Simulation summary

When CsRbAuBr (F-43m) is calculated with DFT-r2SCAN, the lowest zone-centre optic mode frequency (negative when imaginary) is 50.91 cm⁻¹. Measurements on Ta2Ni (C16, I4/mcm) find a band gap of 0 eV (a metal, no gap). We ran revTPSS on Ta2Ni (I4/mmm) and found that its computed band-gap energy is 0.0 eV. When LiIn2BiI6 (R3) is calculated with PET-MAD-S 1.6 (machine-learned potential), the elastic constant C44 is 3.36 GPa, the VRH Poisson's ratio is 0.311, the longitudinal sound velocity vl (polycrystalline) is 1.730 km/s, the transverse acoustic velocity vT in polycrystalline form is 0.906 km/s and the Debye temperature from elastic constants is 84.71 K. We ran DFT-HSE06 on MnNi7 (Fm-3m) (-2.25% (001) biaxial strain) and found that its computed band-gap energy is 0.0 eV. We ran HISS on K2ZnSnBi2 (P3m1) (remark: without LO-TO splitting) and found that its highest-frequency Γ mode without LO–TO splitting is 183 cm⁻¹. We ran DFT-HSE06 on Na4AuHCl2 (P2/m) and found that its ⟨dNN⟩ (Na site, 6-fold coordination) is 2.831 angstrom. We ran mBEEF on SrCuBi (I41md) and found that its density of states within about 0.2 eV of the Fermi energy is 0.206 states/eV per atom. When Mo2Ru3Ni (P3m1) (under +2.25% shear between [11-20] and [1-100]) is calculated with DFT-PBEsol, the lowest zone-centre optic mode frequency (negative when imaginary) is 66.62 cm⁻¹. When Na3LaAc2Te6 (C2/m) is calculated with DFT-PBEsol, the E_f is -1.4 eV/atom. When Sr6N2BiSb (Fm-3m) is calculated with DFT-PBEsol, the compression modulus is 49 GPa. When Ta3Pd (Pm-3n) is calculated with PET-OMAD-S (machine-learned potential), the lowest zone-centre optic mode frequency (negative when imaginary) is 94.78 cm⁻¹. We ran r²SCAN+D3(BJ) on Be4Se3O (Amm2) and found that its direction-averaged hole mass mh (harmonic mean) is 0.417 m_e. When IrRh3 (P4/mmm) is calculated with RPA@r²SCAN, the E_f is 0.0 eV/atom. We ran rVV10 on TiSn3S5Se3 (P3m1) and found that its elastic constant C33 is 36.25 GPa, its elastic constant C44 is 8.03 GPa and its VRH Poisson's ratio is 0.276. We ran DFT-PBEsol on V2IrC (R-3m) and found that its lowest zone-centre optic mode frequency (negative when imaginary) is 114.6 cm⁻¹, its e-ph resistivity at 300 K (I ∥ ab) is 16.50 μΩ·cm, its phonon-induced electrical resistivity in the c direction at 300 K is 56.08 μΩ·cm, its electron-phonon coupling strength λ is 0.566 and its electron mean free path λ (300 K) is 4.080 nm. We ran DFT-PBEsol on ordered Mg0.5Hg0.5Te (Pmn21) and found that its average volume per atom is 31 Å³ per atom.